DFT results

Within LDA, NaLi5 (P-62m) is found to have a bulk resistivity × MFP, c direction of 11.02 10⁻¹⁶ Ω m². Within PBEsol, AuZn (R-3m) is found to have a bulk resistivity × MFP, c direction of 8.160 10⁻¹⁶ Ω m². hexagonal close-packed Al was studied in PBE, where its bulk resistivity × MFP, c direction equals 4.339 10⁻¹⁶ Ω m².